Computed values

1. Li2MgSiO4 in I-42m, tetragonal: r2SCAN meta-GGA density 2.69 g/cm³, cohesive energy 5.40 eV/atom
2. NpTe2 in P4/nmm: r2SCAN+rVV10 density 9.09 g/cm³, energy above competing phases -40 meV/atom, cohesive energy 4.52 eV/atom
3. chalcopyrite MgSiP2 in I-42d, tetragonal: DFT (PBE) density 2.24 g/cm³, energy above competing phases -57 meV/atom, cohesive energy 3.70 eV/atom [measured: density 2.3 g/cm³ (chalcopyrite, 298 K, X-ray)]
4. magnesium iron germanide MgFe6Ge4 in R-3m, rhombohedral: DFT (PBE) density 7.40 g/cm³, energy above competing phases 35 meV/atom, cohesive energy 4.28 eV/atom, states at Fermi level 0.85 per eV per atom
5. Cs6BiH2I in Imm2, orthorhombic: r2SCAN+rVV10 density 4.52 g/cm³, cohesive energy 2.02 eV/atom
6. radium titanium rhenium oxide Ra2TiReO6 in Cmm2, orthorhombic: r2SCAN+U density 9.60 g/cm³
7. cesium bismuth telluride CsBiTe2 in R-3m, rhombohedral: r2SCAN+rVV10 density 6.14 g/cm³, energy above competing phases -25 meV/atom, cohesive energy 2.83 eV/atom
8. ordered Hg0.5Cd0.5PS3 in P-31c, trigonal: r2SCAN+rVV10 density 4.28 g/cm³, energy above competing phases 10 meV/atom, cohesive energy 3.17 eV/atom
9. mercury aluminum selenide HgAl2Se4 in Fd-3m, cubic: r2SCAN+rVV10 density 5.94 g/cm³, cohesive energy 3.50 eV/atom [measured: density 6.06 g/cm³ (spinel, metastable high-pressure phase, X-ray density)]
10. copper vanadium oxide CuV2O6 in I4122, tetragonal: r2SCAN+U density 1.45 g/cm³, energy above competing phases 89 meV/atom
11. manganese tantalum oxide MnTaO4 in P2/c, monoclinic: r2SCAN+U density 7.60 g/cm³, energy above competing phases 5 meV/atom
12. MgMn2GaN in P4/mmm: r2SCAN meta-GGA density 5.37 g/cm³, energy above competing phases 104 meV/atom, cohesive energy 3.57 eV/atom, states at Fermi level 0.37 per eV per atom
13. Na2B2F7(BF4) in C2: DFT (PBE) density 1.54 g/cm³, energy above competing phases 14 meV/atom, cohesive energy 5.01 eV/atom
14. Li13Pd3 in P4/nmm: r2SCAN meta-GGA density 2.66 g/cm³, energy above competing phases 10 meV/atom, cohesive energy 2.25 eV/atom, states at Fermi level 0.33 per eV per atom
15. SrFeGe in P21/m: r2SCAN meta-GGA density 4.77 g/cm³, energy above competing phases 190 meV/atom, cohesive energy 3.74 eV/atom, states at Fermi level 0.44 per eV per atom
16. cesium lithium vanadium sulfide Cs2LiVS4 in Fddd, orthorhombic: r2SCAN meta-GGA density 3.00 g/cm³, energy above competing phases -42 meV/atom, cohesive energy 3.85 eV/atom
17. antifluorite Rb2O in Fm-3m: r2SCAN meta-GGA density 4.04 g/cm³, energy above competing phases -142 meV/atom, cohesive energy 2.50 eV/atom [measured: density 4 g/cm³ (cubic, 298 K), cohesive energy 177.8 kcal/mol (atomization energy per formula unit)]
18. potassium calcium nickel hydride KCaNi2H6 in Fm-3m, cubic: r2SCAN meta-GGA density 3.76 g/cm³, energy above competing phases 80 meV/atom, cohesive energy 2.93 eV/atom, states at Fermi level 0.20 per eV per atom
19. intermetallic WMo2Rh6Zn in Amm2, orthorhombic: r2SCAN meta-GGA density 12.39 g/cm³, cohesive energy 5.54 eV/atom, states at Fermi level 0.78 per eV per atom
20. cubic antiperovskite K3OI: DFT (PBE) density 2.78 g/cm³, energy above competing phases -8 meV/atom, cohesive energy 2.66 eV/atom
21. Li9Cu2O2F7 in I4/mmm, tetragonal: r2SCAN+rVV10 density 3.37 g/cm³, cohesive energy 4.20 eV/atom
22. monoclinic Na3YCl6 in P21/c: r2SCAN meta-GGA density 2.46 g/cm³, energy above competing phases 0 meV/atom, cohesive energy 3.83 eV/atom
23. lithium cobalt oxide LiCo2O4 in P2/m, monoclinic: r2SCAN meta-GGA density 4.90 g/cm³, energy above competing phases 45 meV/atom, cohesive energy 4.67 eV/atom
24. NiGa2S4 in P-3m1: r2SCAN meta-GGA density 3.86 g/cm³, energy above competing phases -31 meV/atom, cohesive energy 3.91 eV/atom
25. π-DyBO3: r2SCAN+rVV10 density 6.83 g/cm³, energy above competing phases -66 meV/atom [measured: DyBO3 (χ-DyBO3 (triclinic), P-1): density 7.113 g/cm³ (polymorph made under high pressure)]
26. ClO2F in P1, triclinic: r2SCAN+rVV10 density 2.23 g/cm³, cohesive energy 2.27 eV/atom
27. Pb(OH)3 in R3, rhombohedral: r2SCAN+rVV10 density 5.78 g/cm³, cohesive energy 3.72 eV/atom
28. intermetallic Ca2Pd3Zn14 in R-3m, rhombohedral: r2SCAN meta-GGA density 7.17 g/cm³, energy above competing phases -6 meV/atom, cohesive energy 2.33 eV/atom, states at Fermi level 0.34 per eV per atom
29. Rb2Hg2PdBr8 in C2/m: DFT (PBE) density 4.61 g/cm³, energy above competing phases 1 meV/atom, cohesive energy 2.15 eV/atom
30. Lu3O4Cl in R-3m: r2SCAN meta-GGA density 8.66 g/cm³, energy above competing phases 93 meV/atom, cohesive energy 6.80 eV/atom
31. copper magnesium nickel oxide CuMg4Ni2O8 in P-1, triclinic: r2SCAN meta-GGA density 4.66 g/cm³, energy above competing phases 36 meV/atom, cohesive energy 4.88 eV/atom
32. thorium tantalum oxide ThTa2O7 in C2/m, monoclinic: r2SCAN meta-GGA density 9.37 g/cm³, energy above competing phases -18 meV/atom, cohesive energy 7.61 eV/atom